DFT results

With r2SCAN+rVV10 shifted to the HSE06 gap, we obtain for C17H16N2S (space group P-1) a refractive index at 589 nm of 3.17 and a birefringence at a wavelength of 589 nm of 4.301. Calculations on AgCl2 (space group C2/m) with r2SCAN+rVV10 shifted to the HSE06 gap yield a refractive index at 589 nm of 0.78. With r2SCAN shifted to the HSE06 gap + SOC, we obtain for tetragonal LaBiOTe2 (space group P4/nmm) a refractive index at 589 nm of 2.30.